formula & symmetry & functional & result \\
\hline
Cd4SSe2Te & Amm2 & MS0 & hole effective mass (harmonic mean over directions) 0.219 m_0 \\
Lu2MnCo2 & Immm & HISS & magnetic moment per atom 1.43 Bohr magnetons per atom \\
InGaAl2P4 & Amm2 & GGA-PBEsol & computed smallest direct gap 1.294 eV \\
BaLaAgO4 & I4mm & r²SCAN & formation energy -2.17 eV atom⁻¹ \\
HfTe & P-6m2 & LAK & average volume per atom 24.1 Å³/atom \\
Ta2Nb3Bi & Amm2 & HSE & average volume per atom 18.8 Å³/atom \\
PtS2O8 & C2/m & DD-r2SCANH & computed bandgap 5.29 eV \\
La2Pt2Al & Immm & GGA-PBEsol & minimum optical phonon frequency ω_min at the Γ point (imaginary modes negative) 81.73 cm⁻¹ \\